First-principles data

Zr6ReBi2 [P-62m] was studied in GGA-PBEsol, where its E_f equals -0.3 eV per atom.